Compound  Symmetry  System  Method  Remark  Substitution energy [eV]
lead tin selenide (Pb$_4$SnSe$_5$)  C2/m  lead-site indium (site 1 of 2), site fraction 1/12  RPBE  doubtful: it includes the strain energy of another functional's geometry  0.62